DFT results

compound & space group & theory & result \\
\hline
Fr2CrI4 & I4/mmm & r2SCAN+U+rVV10 & average Bader charge of Fr 0.83 e; average Bader charge of Cr 1.10 e; average Bader charge of I -0.69 e \\
LaAuAs & P3m1 & r2SCAN meta-GGA & average Bader charge of La 1.65 e; average Bader charge of Au -0.96 e; average Bader charge of As -0.70 e \\
tetragonal Sr2Pt4Bi3Sb & #115 & r2SCAN+rVV10 & average Bader charge of Sr 1.46 e; average Bader charge of Pt -1.04 e; average Bader charge of Bi 0.34 e; average Bader charge of Sb 0.22 e \\
SrCuGa2 & Cmcm & r2SCAN meta-GGA & average Bader charge of Sr 1.34 e; average Bader charge of Cu -0.56 e; average Bader charge of Ga -0.39 e \\
monoclinic InPuBr4 & #15 & r2SCAN+U & average Bader charge of In 0.78 e; average Bader charge of Pu 1.95 e; average Bader charge of Br -0.68 e \\
tetragonal Ti2TaPtN & #123 & r2SCAN meta-GGA & average Bader charge of Ti 1.48 e; average Bader charge of Ta 1.40 e; average Bader charge of Pt -2.38 e; average Bader charge of N -1.98 e \\
tetragonal Pd5AuSi & #123 & r2SCAN meta-GGA & average Bader charge of Pd -0.19 e; average Bader charge of Au -0.19 e; average Bader charge of Si 1.13 e \\
triclinic C14H10CuN4O6S2 & #2 & r2SCAN+rVV10 & average Bader charge of Cu 1.26 e; average Bader charge of C 0.27 e; average Bader charge of O -1.23 e; average Bader charge of N -0.57 e; average Bader charge of H 0.31 e; average Bader charge of S 0.74 e \\
Ca3NBr3 & P21/m & r2SCAN+rVV10 & average Bader charge of Ca 1.47 e; average Bader charge of N -2.05 e; average Bader charge of Br -0.79 e \\
RhBe & Pm-3m & r2SCAN meta-GGA & average Bader charge of Rh -1.57 e; average Bader charge of Be 1.57 e \\
Ni4SnSe8 & F-43m & r2SCAN meta-GGA & average Bader charge of Ni 0.56 e; average Bader charge of Sn 1.16 e; average Bader charge of Se -0.43 e \\
orthorhombic TiPd6In5 & #65 & r2SCAN meta-GGA & average Bader charge of Ti 1.52 e; average Bader charge of Pd -0.72 e; average Bader charge of In 0.56 e \\